ligand-exchange intermediate for Ta(CH3O)5(g) + Al(CH3)3(g) → Ta(CH3O)4(CH3)(g) + Al(CH3O)(CH3)2(g), singlet, with both the reactant and the product bonds by ωB97X-D3(BJ) => Ta-O distance (bond that the reaction breaks) 2.12 Å, Ta-O Mayer bond order (bond that the reaction breaks) 0.52, Al-C distance (bond that the reaction breaks) 2.08 Å, Al-C Mayer bond order (bond that the reaction breaks) 0.70, Ta-C distance (bond that the reaction forms) 2.50 Å, Ta-C Mayer bond order (bond that the reaction forms) 0.46
the first transition state in the aqueous cleavage of the Ta-O bond of TaO(OH)2-OTaO(OH)2 (a cluster model of Ta2O5) by F⁻, 4 further explicit waters, etchant at 1 mol/L, a path on which the metal first binds the new group; at this point: Ta-F forms by B3LYP-D4/C-PCM => Ta-O distance (bond to the leaving group) 1.958 Å, magnitude of the imaginary frequency 71 cm-1, Ta-F distance (forming bond) 3.112 Å, angle between the forming bond and the bond to the leaving group 82 degrees
Ta(CH3O)(CH3)2Cl2 + CH3OH → Ta(CH3O)2(CH3)Cl2 + CH4 (gas-phase protonolysis) by ωB97X-D3(BJ) => Ta-O distance (new bond in the first product) 1.87 Å, Ta-O Mayer bond order (new bond in the first product) 1.19, Hirshfeld charge on the Ta in the first product 0.71 e, H-C distance (new bond in the second product) 1.10 Å, H-C Mayer bond order (new bond in the second product) 1.00
monolayer TaOFCl in the NbOI2 structure, F on the upper side and Cl on the lower side, after relaxation of an initially polar structure by r2SCAN+rVV10 (remark: not checked against measurements; it has no polar well) => Ta-O distance (Ta with 6 neighbors) 1.91 Å, shortest Ta-F distance (Ta with 6 neighbors) 2.10 Å, longest Ta-F distance (Ta with 6 neighbors) 2.14 Å, shortest Ta-Cl distance (Ta with 6 neighbors) 2.40 Å, longest Ta-Cl distance (Ta with 6 neighbors) 2.47 Å